Q: What does r2SCAN+SOC give for InAl4As4Sb (R3m)?
A: The hole effective mass (harmonic mean over directions) is 0.244 m0.

Task: estimate the HSE06+D3 result for an ultrathin sheet of NaTaOCl4 (C2/m) (2 layers thick) (remark: doubtful: two programs disagree under rev-vdW-DF2).
Answer: hole effective mass (harmonic mean over directions) 2.856 m0

Q: What does PBEsol give for CsTl2NbTe2Se2 (Fmm2)?
A: The hole effective mass (harmonic mean over directions) is 0.358 m0 and the enthalpy of mixing ΔH_mix from the I-42m end members CsTl2NbTe4 and CsTl2NbSe4 is -17.57 meV per atom.

Q: What does r2SCAN+D3(BJ) give for Na2TlPO4 (I-42m) (remark: doubtful)?
A: The hole effective mass (harmonic mean over directions) is 0.864 m0.